Calculated properties

GeSc₂Te₄ (I4̄m2, tetragonal)
functional: MACE-MPA-0 (machine-learned potential)
lowest zone-center optical phonon frequency (negative if imaginary): -43.01 cm^-1

Cd7SSe4Te2 (R-3m)
functional: MACE-MPA-0 (machine-learned potential)
lowest zone-center optical phonon frequency (negative if imaginary): -28.34 cm^-1

SnCu₂O₄ (C2/m, monoclinic)
functional: MACE-MPA-0 (machine-learned potential)
lowest zone-center optical phonon frequency (negative if imaginary): 94.46 cm^-1

Ba2RuCdO6 (Fm-3m)
functional: PBEsol
lowest zone-center optical phonon frequency (negative if imaginary): -88.43 cm^-1

Cd3GeO4 (P1)
functional: SevenNet-0 (machine-learned potential)
lowest zone-center optical phonon frequency (negative if imaginary): 57.00 cm^-1

CuMn2InS4 (I-42m)
functional: SevenNet-0 (machine-learned potential)
lowest zone-center optical phonon frequency (negative if imaginary): 65.16 cm^-1

Mo₅Mn₄Ta (P4/mmm, tetragonal)
functional: PBEsol
lowest zone-center optical phonon frequency (negative if imaginary): 50.62 cm^-1

MoTa₂Ti (F4̄3m, cubic)
functional: PET-OMat-S (machine-learned potential)
lowest zone-center optical phonon frequency (negative if imaginary): 112.1 cm^-1